{"formula": "Pd2Si", "sg": "P-62m", "case": "interstitial B, another low site, B next to 6 Pd and 2 Si, host Si displaced off the lattice sites, 1.06 Å from the nearest ideal Si site", "xc": "r2SCAN+rVV10 on rescaled r2SCAN geometries", "remark": "not checked against measurements", "energy relative to the most stable r2SCAN site (B with 2 Si and 3 Pd neighbors) excluding zero-point energy [eV]": 0.10}
{"formula": "hafnium zirconate", "sg": "Pc, #7", "case": "point defect F_O, on the O sublattice with 1 Hf and 2 Zr neighbours, average bond length 2.11 Å, total magnetization 1 μB for q = 0 and 0 μB for q = -1", "xc": "hybrid DFT (HSE06)", "remark": "a lower electronic state was found; such barriers missed their lab check, and real ones can be far lower", "classical barrier to electron trapping by the defect in charge state 0, from configuration-coordinate curves [eV]": 0.16, "Marcus activation energy for electron capture by the defect in charge state 0 [eV]": 0.13}
{"formula": "niobium disilicide", "sg": "P6₂22, #180", "case": "point defect Ga_Nb, chemical potentials bounded by the elemental phases or spontaneous vacancy formation, competing compounds not considered", "xc": "optB86b-vdW on r2SCAN geometries", "remark": "not checked against measurements", "heat of solution of bulk gallium at the Nb-rich limit [eV]": 4.08, "heat of solution of bulk gallium at the Si-rich limit [eV]": 2.49}
{"formula": "amorphous InGaO_x (In/Ga = 1/1)", "case": "In atom (bonded to 6 O at 2.06 to 2.49 Å), defect-free, melt-quenched sample 7", "xc": "HSE06 on r2SCAN geometries", "remark": "such values missed their lab check, which had only other elements; a learned potential made the glass", "¹¹⁵In quadrupolar coupling constant C_Q [MHz]": 358}
{"formula": "4H-SiC(11-20), originally bare, with an adsorbed HCl density of 7.5 nm⁻²", "case": "removal of one surface atom as CCl4(g), simulation cell with a 1.07 nm² cross-section parallel to the surface", "xc": "RPBE//r2SCAN+rVV10", "remark": "not checked against measurements; an upper bound", "ΔE_rem (minimum over sites found, any ligands supplied by the surface) [eV]": 11.20}
{"formula": "amorphous GaZnO_x (Ga/Zn = 1/2)", "case": "O atom (bonded to 1 Ga and 2 Zn; 3.59 Å from the defect) at an O vacancy holding one H (charge -1; as H on metal; the missing O was bonded to 1 Ga and 3 Zn; nearest metals Zn at 1.8 Å, Zn at 1.9 Å, Zn at 1.9 Å, Ga at 2.3 Å and Zn at 3.2 Å)", "xc": "DFT (r2SCAN)", "remark": "not checked against measurements; a learned potential made the glass; metals trap two of the electrons, and in HSE06 such forms are almost never as stable as charge +1; without the cell's charged background, about 0.2 eV higher per unit of positive charge; with the core hole its sign may differ", "initial-state O 1s core-level binding energy shift relative to the O average in the defect-free film [eV]": -0.86, "ΔEB(O 1s, initial state) with respect to the same site in the defect-free cell [eV]": -0.30}
{"formula": "amorphous SiO2 with 4.1 OH per nm²", "case": "band of the wag of CH2 bonded to two C (one mode per cell) at the reacting site after the step O-H* + O-Si(nPr)Cl2* → (O)2Si(nPr)Cl* + HCl (earlier: Si(nPr)Cl3 binds at O-H and loses Cl as HCl), 1.5 nm² cell", "xc": "r2SCAN+rVV10", "remark": "one small patch, and a learned potential made the glass; the product may have lower forms", "proportion of the band due to the named motion [%]": 69}
{"formula": "amorphous oxide with a metal composition of In:Ga:Zn = 1:3:2", "case": "O atom (bonded to 1 In and 3 Zn; 3.33 Å from the defect) at interstitial H (charge +1; as a hydroxyl; nearest metals Ga at 2.4 Å, Zn at 2.6 Å, In at 3.0 Å, Ga at 3.1 Å and Zn at 3.3 Å)", "xc": "HSE06 on r2SCAN geometries", "remark": "such values missed their lab check; a learned potential made the glass", "C_Q (e²qQ/h) of ¹⁷O [MHz]": -2.56}
{"formula": "CH₃(ads) → CH₂(ads) + H(ads) on Al-terminated Ni₂Al₃(10-11)", "xc": "harmonic transition-state theory on r2SCAN+rVV10//rev-vdW-DF2", "remark": "the same calculation in rev-vdW-DF2 missed its lab check on barriers", "decadic logarithm of the forward rate coefficient in s⁻¹ at 200 °C": -2.9, "decadic logarithm of the forward rate coefficient in s⁻¹ at 300 °C": -0.3, "decadic logarithm of the forward rate coefficient in s⁻¹ at 400 °C": 1.5, "base-10 logarithm of the per-site reverse rate constant in s⁻¹ at 300 °C and unit coverages": -0.3}
{"formula": "reaction TaHCp2* → TaH(Cp)* + (Cp)* on N-terminated ε-TaN(10-11)", "xc": "RPBE//rev-vdW-DF2", "remark": "this method puts whole depositions too far uphill; an adsorbate's ring lies on the surface, and has nearly left its metal", "surface reaction energy ΔE, each adsorbate in its own cell [eV]": -0.93}
{"formula": "reorganized amorphous Si₃N₄ network with fluorine and NH present", "case": "one impact of a neutral 25 eV H atom, vertical incidence, aimed 0.1 Å from the highest Si, line passing 0.69 Å from an F at z = +0.6 Å and 0.10 Å from an Si at z = −0.8 Å (z up from the top), slab 0 K, depth below the host's top atom, negative above", "xc": "r2SCAN molecular dynamics", "remark": "one trajectory, not a mean; a learned potential made the glass", "E_kin,slab(t = 0.1 fs) [eV]": 0.00, "E_kin,slab(t = 1 fs) [eV]": 0.00, "E_kin,slab(t = 2 fs) [eV]": 0.00, "E_kin,slab(t = 2.9 fs) [eV]": 0.00, "E_kin,slab(t = 3.9 fs) [eV]": 0.04, "E_kin,slab(t = 4.9 fs) [eV]": 0.29}
{"formula": "molybdenum hemicarbide", "sg": "Pbcn, #60", "case": "V_C–S complex, S adjacent to 6 Mo", "xc": "DFT (r2SCAN)", "net Bader charge of sulfur [e]": -1.25, "QTAIM atomic basin volume of S [Å3]": 13.8}
{"formula": "amorphous oxide with a metal composition of In:Ga:Zn = 1:1:2", "case": "O atom (bonded to 1 In, 1 Ga and 2 Zn at 1.87 to 2.18 Å), defect-free, melt-quenched sample 7", "xc": "HSE06 on r2SCAN geometries", "remark": "such values missed their lab check; a learned potential made the glass", "C_Q (e²qQ/h) of ¹⁷O [MHz]": -3.13}
{"formula": "MeOH adsorbed on Ge(110), with one H on each top Ge atom", "case": "adsorbed without dissociation, 0.74/nm²", "xc": "r2SCAN+rVV10", "remark": "not checked against measurements", "adsorption energy, defined as E(adsorbate/surface) − E(surface) − E(free adsorbate) [eV]": -0.23}
{"formula": "amorphous GaZnO_x (Ga/Zn = 1/5)", "case": "Ga atom (with a share of the trapped electrons; neighbours O at 1.92, 2.01 and 2.02 Å; nearest metal Zn at 2.70 Å; 1.53 Å from the defect) at an O vacancy holding one H (charge -1; as H on metal; the missing O was bonded to 1 Ga and 2 Zn; nearest metals Ga at 1.5 Å, Zn at 1.5 Å, Zn at 1.9 Å, Zn at 3.1 Å and Zn at 3.2 Å)", "xc": "DFT (r2SCAN)", "remark": "such values missed their lab check; a learned potential made the glass; it may ionize in a larger cell; metals trap two of the electrons, and in HSE06 such forms are almost never as stable as charge +1", "gallium-71 quadrupolar coupling C_Q [MHz]": -27.0, "η (EFG)": 0.24}
{"formula": "rhombohedral lanthanum aluminum oxide", "sg": "R-3c, #167", "case": "F_O–V_La center, lowest-energy configuration for each charge state", "xc": "hybrid DFT (HSE06)", "remark": "rough, as the host's stress is far from linear; the supercell may bias an open shell's anisotropy; not checked against measurements", "(0/-1) charge transition level above the VBM at -1.5% hydrostatic volume change [eV]": 0.534, "(0/-1) charge transition level above the VBM at +1.5% hydrostatic volume change [eV]": 0.550, "(0/-1) charge transition level above the VBM at +2% biaxial strain in the (001) plane [eV]": 0.516, "(0/-1) charge transition level above the VBM at -1% strain under uniaxial stress along [100], most favorable defect orientation [eV]": 0.434}